First-principles data

A C atom (in C2H5Al; bonded to 2 H and Al, and to 3 Ta of the surface) of reacted AlMe3 (split into C2H5Al (on Ta), H (on Ta) and CH3 (on Ta)) on clean Ta(110) surface (at a coverage of 0.81/nm²) was studied in r2SCAN on r2SCAN+rVV10 geometries (remark: other products may be lower), where its ground-state QTAIM charge of C equals -1.22 e, its final-state partial charge on C from Bader analysis, including the charge of the core hole equals -1.57 e and its gain in QTAIM electron population of the adsorbate due to the core hole (exaggerates the charge transfer) equals 0.83.
Within G0W0@ωB97X-D3(BJ)//ωB97X-D3(BJ), gaseous ScCl2(NHtBu) (name: (tert-butylamido)dichloroscandium) (remark: not checked against measurements) is found to have a binding energy of occupied level 7 counted down from the HOMO, degenerate levels counted once of 12.5 eV, a binding energy of occupied level 8 counted down from the HOMO, degenerate levels counted once of 12.5 eV, a binding energy of occupied level 9 counted down from the HOMO, degenerate levels counted once of 12.8 eV, a binding energy of occupied level 10 counted down from the HOMO, degenerate levels counted once of 13.5 eV, a binding energy of occupied level 11 counted down from the HOMO, degenerate levels counted once of 13.5 eV and a binding energy of occupied level 12 counted down from the HOMO, degenerate levels counted once of 14.4 eV.
An O atom (bonded to 1 Ga and 3 Zn at 1.94 to 2.10 Å) in amorphous In-Ga-Zn-O (In:Ga:Zn = 1:3:6) (quenched, defect-free, sample ID 6) was studied in HSE06 on r2SCAN geometries (remark: such values missed their lab check; a learned potential made the glass), where its NQCC C_Q for ¹⁷O equals 6.01 MHz.
Pb on Zr's site in monoclinic ZrO2 (P21/c) (charge +1, spin 1/2, about C1 symmetry, nucleus: O with 3 Zr at 2.12 to 2.17 Å and 1 O at 2.31 Å, 2.31 Å from the atom with the most spin) was studied in r2SCAN on HSE06 geometries, where its eQV_zz/h at the ¹⁷O nucleus equals -6.16 MHz and its Voronoi atomic spin population ρ equals 0.382 electrons.
A Ga atom (bonded to 5 O; to 4 O without the defect; 3.83 Å from the defect) at interstitial H (charge -1; as a hydroxyl; nearest metals Ga at 2.4 Å, Ga at 2.5 Å, Ga at 2.7 Å, Ga at 2.7 Å and Ga at 2.8 Å) in Ga₂O₃ (amorphous) was studied in DFT (r2SCAN) (remark: not checked against measurements; a learned potential made the glass; metals trap two of the electrons; without the cell's charged background, about 0.2 eV higher per unit of positive charge; with the core hole its sign may differ), where its initial-state gallium 1s core-electron binding energy minus its mean value in the film without defects equals -0.28 eV and its Ga 1s BE shift (initial state only, same atom, defective minus pristine) equals -0.10 eV.
Al(CH₃)₃(ads) → Al(CH₃)₂(ads) + CH₃(ads) on the Al-terminated (110) surface of Al₃Ti at a N(CH₃)₂ precoverage of 3.6 nm⁻² (simulation cell of 1.4 nm² in the surface plane) was studied in harmonic transition-state theory on rev-vdW-DF2 (remark: this method missed its lab check on clean surfaces' barriers; an adsorbed state may be short-lived; it may split as it lands; the layer rearranges into a higher form than its reference, and a lower one may exist; the barrier may be far too high, as the top wasn't joined to the reactant; no saddle, as the path falls straight to the products; further bonds break past the saddle), where its log10 of the forward rate constant in s⁻¹ at 200 °C equals -0.6, its log10 of the forward rate constant in s⁻¹ at 300 °C equals 1.2 and its log10 of the forward rate constant in s⁻¹ at 400 °C equals 2.5.
An O atom (bonded to 4 In at 2.09 to 2.49 Å) (the lower in coupling of 2 such) in amorphous In-Zn mixed oxide with a molar In-to-Zn ratio of 5:1 (quenched, defect-free, sample ID 3) was studied in HSE06 on r2SCAN geometries (remark: such values missed their lab check; a learned potential made the glass; the sign means little, as η is near 1), where its NQCC C_Q for ¹⁷O equals -1.65 MHz.
the aqueous cleavage of the Si-O bond of Si(OH)2F-OSi(OH)3 (a cluster model of SiO2) by H3PO4 (no further explicit waters, etchant at 1 mol/L, associative path) was studied in ωB97M-V/C-PCM//B3LYP-D4 (remark: this method missed its lab check; the change with temperature is unreliable), where its log10 of the Eyring rate constant per bond (s⁻¹) at 80 °C and 1 M etchant equals 2.9 and its log10 of the Eyring rate constant per bond (s⁻¹) at 160 °C and 1 M etchant equals 2.9.